Calculated properties

| crystal | symmetry | case | method | remark | CBM effective mass [m0] |
|---|---|---|---|---|---|
| Ba3CdO4 (barium cadmium oxide) | Cmmm, No. 65 | using the Ba3SrO4 cell parameters | TPSS | - | 0.31 |
| Cs4RbCuSb2 (cesium rubidium copper antimonide) | R-3m, No. 166 | ε_[1-100] = +2%, uniaxial | GGA-PBEsol | - | 0.20 |
| Na2LiPSe4 | I-4, No. 82 | - | TASK | - | 0.76 |
| C6H8B2O4 | P-1, No. 2 | ε_biax = +1.2% in the (010) plane | HSE06+D3 | - | 1.61 |
| ordered Ga0.5Al0.5As | Cm, No. 8 | - | GGA-PBEsol | - | 0.08 |
| BaScLiSSe2 | Cmcm | - | r²SCAN | - | 0.52 |
| Li2SiTeO6 | R3, No. 146 | - | mBEEF | - | 0.72 |
| RbYIn2Br6 (rubidium yttrium indium bromide) | R3, No. 146 | - | HLE17 | doubtful | 3.28 |